First-principles data

We ran r2SCAN on TaW (space group Fd-3m) (at 600 K) and found that its cubic anharmonic force as a percentage of the harmonic force at classical thermal displacements is 11, its four-phonon scattering as a percentage of all scattering of heat-carrying phonons is 19 and its coherence contribution to lattice thermal conductivity in percent is 0.00.

We ran r²SCAN+U on Zr2MoO6 (space group P-1) (at 600 K) and found that its cubic anharmonic force as a percentage of the harmonic force at classical thermal displacements is 18, its four-phonon scattering as a percentage of all scattering of heat-carrying phonons is 4 and its coherence contribution to lattice thermal conductivity in percent is 8.

We ran r2SCAN on BaZn3Sn4O12 (space group Im-3) (evaluated at temperature T = 300 K) and found that its cubic anharmonic force as a percentage of the harmonic force at classical thermal displacements is 15, its four-phonon scattering as a percentage of all scattering of heat-carrying phonons is 8 and its coherence contribution to lattice thermal conductivity in percent is 9.

We ran r2SCAN on LiSrBO3 (space group P2_1/c) (evaluated at temperature T = 300 K) and found that its cubic anharmonic force as a percentage of the harmonic force at classical thermal displacements is 15, its four-phonon scattering as a percentage of all scattering of heat-carrying phonons is 8 and its coherence contribution to lattice thermal conductivity in percent is 10.

When In7GaO12 (space group C2/c) (at 300 K) is calculated with r2SCAN, the cubic anharmonic force as a percentage of the harmonic force at classical thermal displacements is 16, the four-phonon scattering as a percentage of all scattering of heat-carrying phonons is 3 and the coherence contribution to lattice thermal conductivity in percent is 9.

When strontium metavanadate (space group Pnma) (evaluated at temperature T = 600 K) is calculated with r2SCAN, the cubic anharmonic force as a percentage of the harmonic force at classical thermal displacements is 22, the four-phonon scattering as a percentage of all scattering of heat-carrying phonons is 14 and the coherence contribution to lattice thermal conductivity in percent is 29.

When Gd3(BO3)2F3 (space group C2/c) (evaluated at temperature T = 300 K) is calculated with r2SCAN, the cubic anharmonic force as a percentage of the harmonic force at classical thermal displacements is 13, the four-phonon scattering as a percentage of all scattering of heat-carrying phonons is 9 and the coherence contribution to lattice thermal conductivity in percent is 23.

When calcium tungsten oxide (space group I4_1/a) (evaluated at temperature T = 600 K) is calculated with r2SCAN, the cubic anharmonic force as a percentage of the harmonic force at classical thermal displacements is 20, the four-phonon scattering as a percentage of all scattering of heat-carrying phonons is 10 and the coherence contribution to lattice thermal conductivity in percent is 29.

We ran r2SCAN on Sr2NdSbO6 (space group P21/c) (at 300 K) and found that its cubic anharmonic force as a percentage of the harmonic force at classical thermal displacements is 15, its four-phonon scattering as a percentage of all scattering of heat-carrying phonons is 12 and its coherence contribution to lattice thermal conductivity in percent is 16.

We ran r²SCAN+rVV10 on Sr3Al2As4 (space group C2/c) (evaluated at temperature T = 600 K) and found that its cubic anharmonic force as a percentage of the harmonic force at classical thermal displacements is 26, its four-phonon scattering as a percentage of all scattering of heat-carrying phonons is 16 and its coherence contribution to lattice thermal conductivity in percent is 21.

We ran r2SCAN on cubic Hf3N4 (space group I-43d) (at 600 K) and found that its cubic anharmonic force as a percentage of the harmonic force at classical thermal displacements is 14, its four-phonon scattering as a percentage of all scattering of heat-carrying phonons is 9 and its coherence contribution to lattice thermal conductivity in percent is 20.

We ran r2SCAN on chalcopyrite beryllium silicon nitride (space group I-42d) (evaluated at temperature T = 600 K) and found that its cubic anharmonic force as a percentage of the harmonic force at classical thermal displacements is 15, its four-phonon scattering as a percentage of all scattering of heat-carrying phonons is 7 and its coherence contribution to lattice thermal conductivity in percent is 1.

When K2PdF6 (space group P-3m1) (at 300 K) is calculated with r2SCAN, the cubic anharmonic force as a percentage of the harmonic force at classical thermal displacements is 18, the four-phonon scattering as a percentage of all scattering of heat-carrying phonons is 25 and the coherence contribution to lattice thermal conductivity in percent is 18.

When indium monosulfide (space group Pnnm) (evaluated at temperature T = 600 K) is calculated with r2SCAN, the cubic anharmonic force as a percentage of the harmonic force at classical thermal displacements is 27, the four-phonon scattering as a percentage of all scattering of heat-carrying phonons is 11 and the coherence contribution to lattice thermal conductivity in percent is 4.

When AuSeO3 (space group P-1) (evaluated at temperature T = 600 K) is calculated with r²SCAN+rVV10, the cubic anharmonic force as a percentage of the harmonic force at classical thermal displacements is 22, the four-phonon scattering as a percentage of all scattering of heat-carrying phonons is 23 and the coherence contribution to lattice thermal conductivity in percent is 18.

When strontium bromide (space group P4/n) (evaluated at temperature T = 300 K) is calculated with r²SCAN+rVV10, the cubic anharmonic force as a percentage of the harmonic force at classical thermal displacements is 22, the four-phonon scattering as a percentage of all scattering of heat-carrying phonons is 13 and the coherence contribution to lattice thermal conductivity in percent is 51.

We ran r2SCAN on Ba7Ti2Ta4O21 (space group R-3m) (evaluated at temperature T = 300 K) and found that its cubic anharmonic force as a percentage of the harmonic force at classical thermal displacements is 16, its four-phonon scattering as a percentage of all scattering of heat-carrying phonons is 8 and its coherence contribution to lattice thermal conductivity in percent is 16.

When β-strontium hafnium sulfide (evaluated at temperature T = 300 K) is calculated with r2SCAN, the cubic anharmonic force as a percentage of the harmonic force at classical thermal displacements is 18, the four-phonon scattering as a percentage of all scattering of heat-carrying phonons is 9 and the coherence contribution to lattice thermal conductivity in percent is 12.

When alpha-Ga4GeO8 (evaluated at temperature T = 300 K) is calculated with r2SCAN, the cubic anharmonic force as a percentage of the harmonic force at classical thermal displacements is 14, the four-phonon scattering as a percentage of all scattering of heat-carrying phonons is 4 and the coherence contribution to lattice thermal conductivity in percent is 2.

When Cr2VO5 (space group I41/amd) (at 600 K) is calculated with r²SCAN+U, the cubic anharmonic force as a percentage of the harmonic force at classical thermal displacements is 20, the four-phonon scattering as a percentage of all scattering of heat-carrying phonons is 12 and the coherence contribution to lattice thermal conductivity in percent is 12.

We ran r²SCAN+rVV10 on rubidium calcium bromide (space group Pnma) (evaluated at temperature T = 300 K) and found that its cubic anharmonic force as a percentage of the harmonic force at classical thermal displacements is 28, its four-phonon scattering as a percentage of all scattering of heat-carrying phonons is 21 and its coherence contribution to lattice thermal conductivity in percent is 31.

When MgZnGe2O6 (space group C2/c) (at 600 K) is calculated with r2SCAN, the cubic anharmonic force as a percentage of the harmonic force at classical thermal displacements is 21, the four-phonon scattering as a percentage of all scattering of heat-carrying phonons is 16 and the coherence contribution to lattice thermal conductivity in percent is 22.

We ran r2SCAN on CaSe2 (space group I4/mcm) (at 600 K) and found that its cubic anharmonic force as a percentage of the harmonic force at classical thermal displacements is 27, its four-phonon scattering as a percentage of all scattering of heat-carrying phonons is 13 and its coherence contribution to lattice thermal conductivity in percent is 11.

We ran r2SCAN on ZnTi(BO3)2 (space group P2_1/c) (evaluated at temperature T = 300 K) and found that its cubic anharmonic force as a percentage of the harmonic force at classical thermal displacements is 13, its four-phonon scattering as a percentage of all scattering of heat-carrying phonons is 13 and its coherence contribution to lattice thermal conductivity in percent is 16.

When CrOCl (space group Pmmn) (at 600 K) is calculated with r²SCAN+U+rVV10, the cubic anharmonic force as a percentage of the harmonic force at classical thermal displacements is 20, the four-phonon scattering as a percentage of all scattering of heat-carrying phonons is 20 and the coherence contribution to lattice thermal conductivity in percent is 1.

When La(CN2)Br (space group P21/m) (at 300 K) is calculated with r2SCAN, the cubic anharmonic force as a percentage of the harmonic force at classical thermal displacements is 15, the four-phonon scattering as a percentage of all scattering of heat-carrying phonons is 9 and the coherence contribution to lattice thermal conductivity in percent is 4.

We ran r2SCAN on NaGdO2 (space group I4_1/amd) (evaluated at temperature T = 600 K) and found that its cubic anharmonic force as a percentage of the harmonic force at classical thermal displacements is 22, its four-phonon scattering as a percentage of all scattering of heat-carrying phonons is 29 and its coherence contribution to lattice thermal conductivity in percent is 16.

We ran r2SCAN on MgZnS2 (space group I-42d) (evaluated at temperature T = 600 K) and found that its cubic anharmonic force as a percentage of the harmonic force at classical thermal displacements is 30, its four-phonon scattering as a percentage of all scattering of heat-carrying phonons is 16 and its coherence contribution to lattice thermal conductivity in percent is 4.

When BaNi2Sn2O7 (space group I4/mmm) (at 600 K) is calculated with r²SCAN+U, the cubic anharmonic force as a percentage of the harmonic force at classical thermal displacements is 20, the four-phonon scattering as a percentage of all scattering of heat-carrying phonons is 15 and the coherence contribution to lattice thermal conductivity in percent is 18.

When LiSrP (space group P6_3/mmc) (evaluated at temperature T = 600 K) is calculated with r2SCAN, the cubic anharmonic force as a percentage of the harmonic force at classical thermal displacements is 23, the four-phonon scattering as a percentage of all scattering of heat-carrying phonons is 11 and the coherence contribution to lattice thermal conductivity in percent is 7.

We ran r²SCAN+U on SrNi2V2O8 (space group I4_1cd) (evaluated at temperature T = 300 K) and found that its cubic anharmonic force as a percentage of the harmonic force at classical thermal displacements is 15, its four-phonon scattering as a percentage of all scattering of heat-carrying phonons is 9 and its coherence contribution to lattice thermal conductivity in percent is 31.

We ran r²SCAN+U on Fe(PO4)F (space group C2/c) (evaluated at temperature T = 600 K) and found that its cubic anharmonic force as a percentage of the harmonic force at classical thermal displacements is 27, its four-phonon scattering as a percentage of all scattering of heat-carrying phonons is 25 and its coherence contribution to lattice thermal conductivity in percent is 27.